Computed values

When the reaction [C4H9S]* + MoO2Cl2 → Cl* + [C4H9S]MoO2Cl at a full inhibitor layer of butanethiol (bound by BuSH + OH* → C4H9S* + H2O; 3.0 per nm²), less one molecule per cell, on hydroxylated monoclinic ZrO2 (-111) surface with a bridging OH density of 4.5 nm⁻² (1.33 nm² cell) is calculated with ωB97M-V//r2SCAN+rVV10 (remark: not checked against measurements), the ΔE_rxn (separated reactants → separated products) is 0.18 eV.
When *HCOO → *CO2 + *H over Mo(321) is calculated with optB88-vdW//rev-vdW-DF2 (remark: not checked against measurements), the reaction energy with each species adsorbed separately is -0.34 eV.